Computed values

## [Ni(NH₂OH)(H₂O)₅]2+ = [Ni(NH₂OH)(OH)(H₂O)₄]+ + H+ (aqueous), ligand, in any protonation state: hydroxylamine
ωB97M-V/SMD//B3LYP-D4 with no outer waters and a literature proton hydration energy results
remark: this method missed its lab check; the method's mean absolute error on like measurements is 4.1 log units
pKa (25 °C): 5.3
standard-state reaction Gibbs free energy (25 °C): 30.3 kJ mol⁻¹

## the aqueous equilibrium [Ba(NO3)(H2O)8]⁺ ⇌ [Ba(NO3)(OH)(H2O)7] + H⁺, ligand, in any protonation state: nitrate
LC-ωPBE-D3(BJ)/SMD//B3LYP-D4 with no outer waters and a literature proton hydration energy results
remark: the same calculation in ωB97M-V/SMD missed its lab check; the method's mean absolute error on like measurements is 4.1 log units
pKa (25 °C): 20.0

## the aqueous equilibrium [Ba(C3H2O4)(H2O)8] ⇌ [Ba(C3H2O4)(OH)(H2O)5]⁻ + 2 H2O + H⁺, ligand, in any protonation state: malonate
PBE0-D3(BJ)/SMD//B3LYP-D4 with no outer waters and a literature proton hydration energy results
remark: the same calculation in ωB97M-V/SMD missed its lab check; the method's mean absolute error on like measurements is 4.1 log units
pKa (25 °C): 17.8

## aqueous deprotonation reaction [Pt(HSO₄)(H₂O)₃]⁺ → [Pt(SO₄)(H₂O)₃] + H⁺, ligand, in any protonation state: sulfate
PBE0-D3(BJ)/SMD//B3LYP-D4 with no outer waters and a literature proton hydration energy results
remark: the same calculation in ωB97M-V/SMD missed its lab check; the method's mean absolute error on like measurements is 4.1 log units
pKa (25 °C): -6.1

## [Bi(C₂HO₄)(H₂O)₆]2+ = [Bi(C₂O₄)(H₂O)₆]+ + H+ (aqueous), ligand, in any protonation state: oxalate
r2SCAN-D4/SMD//B3LYP-D4 with no outer waters and a literature proton hydration energy results
remark: the same calculation in ωB97M-V/SMD missed its lab check; the method's mean absolute error on like measurements is 4.0 log units
pKa (25 °C): -4.3

## reaction [Ru(C₂H₇NO)₂(H₂O)₂]³⁺ ⇌ [Ru(C₂H₆NO)(C₂H₇NO)(H₂O)₂]²⁺ + H⁺ in aqueous solution, ligand, in any protonation state: ethanolamine
ωB97M-V/SMD//B3LYP-D4 with no outer waters and a literature proton hydration energy results
remark: this method missed its lab check; the method's mean absolute error on like measurements is 4.1 log units
pKa (25 °C): -6.4
standard-state reaction Gibbs free energy (25 °C): -36.7 kJ mol⁻¹

## the aqueous equilibrium [Cr(C2HO4)(H2O)4]²⁺ ⇌ [Cr(C2O4)(H2O)4]⁺ + H⁺, ligand, in any protonation state: oxalate
ωB97M-V/SMD//B3LYP-D4 with 12 explicit outer waters results
remark: this method missed its lab check; the method's mean absolute error on like measurements is 1.6 log units
pKa (25 °C): -6.6
standard-state reaction Gibbs free energy (25 °C): -37.7 kJ mol⁻¹

## the aqueous equilibrium [Hf(C3H2O4)2(H2O)3] ⇌ [Hf(C3H2O4)2(OH)(H2O)2]⁻ + H⁺, ligand, in any protonation state: malonate
ωB97M-V/SMD//B3LYP-D4 with 12 explicit outer waters results
remark: this method missed its lab check; the method's mean absolute error on like measurements is 1.6 log units
pKa (25 °C): 4.2
standard-state reaction Gibbs free energy (25 °C): 23.8 kJ mol⁻¹

## reaction [Au(C₂H₈N₂)(H₂O)₂]³⁺ ⇌ [Au(C₂H₈N₂)(OH)(H₂O)]²⁺ + H⁺ in aqueous solution, ligand, in any protonation state: ethylenediamine
ωB97M-V/SMD//B3LYP-D4 with no outer waters and a literature proton hydration energy results
remark: this method missed its lab check; the method's mean absolute error on like measurements is 4.1 log units
pKa (25 °C): -11.2
standard-state reaction Gibbs free energy (25 °C): -63.9 kJ mol⁻¹

## the aqueous equilibrium [B(C2O4)(OH)(H2O)] ⇌ [B(C2O4)(OH)2]⁻ + H⁺, ligand, in any protonation state: oxalate
ωB97M-V/SMD//B3LYP-D4 with 12 explicit outer waters plus a DLPNO-CCSD(T) correction found without them results
remark: the same calculation in ωB97M-V/SMD missed its lab check; the method's mean absolute error on like measurements is 1.9 log units; a species often fell apart among outer waters
pKa (25 °C): 1.0

## aqueous deprotonation reaction [Pb(C₃H₃O₄)(H₂O)₃]⁺ → [Pb(C₃H₂O₄)(H₂O)₃] + H⁺, ligand, in any protonation state: malonate
LC-ωPBE-D3(BJ)/SMD//B3LYP-D4 with no outer waters and a literature proton hydration energy results
remark: the same calculation in ωB97M-V/SMD missed its lab check; the method's mean absolute error on like measurements is 4.1 log units
pKa (25 °C): 5.4

## deprotonation of [Zr(C₆H₅O₇)(OH)(H₂O)₄] in water to give [Zr(C₆H₅O₇)(OH)₂(H₂O)₂]⁻, H₂O and H⁺, ligand, in any protonation state: citrate
LC-ωPBE-D3(BJ)/SMD//B3LYP-D4 with no outer waters and a literature proton hydration energy results
remark: the same calculation in ωB97M-V/SMD missed its lab check; the method's mean absolute error on like measurements is 4.1 log units
pKa (25 °C): 2.3

## the aqueous equilibrium [Y(C6H5O7)(H2O)5] ⇌ [Y(C6H4O7)(H2O)5]⁻ + H⁺, ligand, in any protonation state: citrate
r2SCAN-D4/SMD//B3LYP-D4 with 12 explicit outer waters results
remark: the same calculation in ωB97M-V/SMD missed its lab check; the method's mean absolute error on like measurements is 2.6 log units
pKa (25 °C): 7.2

## [Ce(C₂H₄NO₂)₂(H₂O)₅]⁺ = [Ce(C₂H₄NO₂)₂(OH)(H₂O)₃] + H₂O + H⁺ (aqueous), ligand, in any protonation state: glycinate
PBE0-D3(BJ)/SMD//B3LYP-D4 with 12 explicit outer waters results
remark: the same calculation in ωB97M-V/SMD missed its lab check; the method's mean absolute error on like measurements is 2.2 log units
pKa (25 °C): 11.5

## reaction [Rh(NH₃)(H₂O)₅]³⁺ ⇌ [Rh(NH₃)(OH)(H₂O)₄]²⁺ + H⁺ in aqueous solution
LC-ωPBE-D3(BJ)/SMD//B3LYP-D4 with no outer waters and a literature proton hydration energy results
remark: the same calculation in ωB97M-V/SMD missed its lab check; the method's mean absolute error on like measurements is 4.1 log units
pKa (25 °C): -1.9

## deprotonation of [Mg(C₂H₆O₇P₂)(H₂O)₄] to [Mg(C₂H₅O₇P₂)(H₂O)₄]⁻ and H⁺ in aqueous solution, ligand, in any protonation state: 1-hydroxyethane-1,1-diphosphonate
ωB97M-V/C-PCM//B3LYP-D4 with no outer waters and a literature proton hydration energy results
remark: the same calculation in ωB97M-V/SMD missed its lab check
pKa (25 °C): 6.5

## the aqueous equilibrium [Hf(HPO4)(H2O)6]²⁺ ⇌ [Hf(HPO4)(OH)(H2O)4]⁺ + H2O + H⁺, ligand, in any protonation state: phosphate
r2SCAN-D4/SMD//B3LYP-D4 with 12 explicit outer waters results
remark: the same calculation in ωB97M-V/SMD missed its lab check; the method's mean absolute error on like measurements is 2.6 log units
pKa (25 °C): -0.9

## acid dissociation [Au(SO₄)(H₂O)]⁻ ⇌ [Au(SO₄)(OH)]²⁻ + H⁺ in aqueous solution, ligand, in any protonation state: sulfate
r2SCAN-D4/SMD//B3LYP-D4 with no outer waters and a literature proton hydration energy results
remark: the same calculation in ωB97M-V/SMD missed its lab check; the method's mean absolute error on like measurements is 4.0 log units
pKa (25 °C): 4.0

## aqueous deprotonation reaction [Hg(CH₃N₅)(OH)(H₂O)₂]⁺ → [Hg(CH₂N₅)(OH)(H₂O)₂] + H⁺, ligand, in any protonation state: 5-aminotetrazolate
PBE0-D3(BJ)/SMD//B3LYP-D4 with 12 explicit outer waters results
remark: the same calculation in ωB97M-V/SMD missed its lab check; the method's mean absolute error on like measurements is 2.2 log units
pKa (25 °C): 2.6

## formation of [Bi(SO₄)(H₂O)₆]⁺(aq) from [Bi(HSO₄)(H₂O)₇]²⁺(aq) with release of H⁺ and H₂O into solution, ligand, in any protonation state: sulfate
r2SCAN-D4/SMD//B3LYP-D4 with no outer waters and a literature proton hydration energy results
remark: the same calculation in ωB97M-V/SMD missed its lab check; the method's mean absolute error on like measurements is 4.0 log units
pKa (25 °C): -5.2